First-principles data

Task: estimate the r²SCAN result for RhY2Si3 in P63/mmc.
Answer: C_abs/V of a small sphere in water (400–700 nm) 15 μm²/μm³ and C_abs/V of a small sphere in water (700–1350 nm) 5.7 μm²/μm³

Q: What does r²SCAN give for AgYb in Pnma?
A: The C_abs/V of a small sphere in water (400–700 nm) is 28 μm²/μm³ and the C_abs/V of a small sphere in water (700–1350 nm) is 4.4 μm²/μm³.

Task: estimate the r²SCAN result for cubic Laves phase Pd2Sr in Fd-3m.
Answer: C_abs/V of a small sphere in water (400–700 nm) 20 μm²/μm³ and C_abs/V of a small sphere in water (700–1350 nm) 4.6 μm²/μm³

Q: What does r²SCAN give for Sn2Pd2ZrSc in R3m?
A: The C_abs/V of a small sphere in water (400–700 nm) is 9.5 μm²/μm³ and the C_abs/V of a small sphere in water (700–1350 nm) is 4.0 μm²/μm³.